First-principles data

Crystal; Symmetry; Case; Method; Remark; Ionization potential [eV]
Cu11V6O26; No. 2; (1 -1 0) surface; r2SCAN+U; -; 6.83
Zn2SiO4-III; Pnma; (210) surface; r2SCAN; -; 7.30
SrV2O6; No. 62; (0 0 1) surface; r2SCAN; -; 7.15
CuCdAlTe3; No. 21; (0 0 1) surface; r2SCAN; -; 5.02
Ca5Ge2N6; No. 15; (1 1 -2) surface; r2SCAN; -; 3.54
Ba2NdAlO5; No. 4; (1 0 -1) surface; r2SCAN+rVV10; 4f levels left out; 5.34
α-Sb2O3; -; (1 1 1) surface; r2SCAN; -; 6.34
Sr5Nb4O15; No. 165; (0001) surface; r2SCAN+rVV10; -; 5.57
AlGeTe; No. 166; (0001) surface; r2SCAN; -; 4.98
GeSi3O8; P3221; (10-10) surface; r2SCAN; -; 8.05
H-LaBO3; No. 11; (1 1 -1) surface; r2SCAN; -; 6.07
HgBeTe2; No. 122; (1 0 2) surface; r2SCAN; -; 5.36
MgCdSn2P4; No. 82; (1 0 0) surface; r2SCAN; -; 5.16
Mn3Si2Se6; No. 163; (0001) surface; r2SCAN; -; 5.36
Ge2TeS; P21/m; (100) surface; r2SCAN; -; 4.70
Ca3MgSe4; No. 123; (1 1 0) surface; r2SCAN; -; 5.05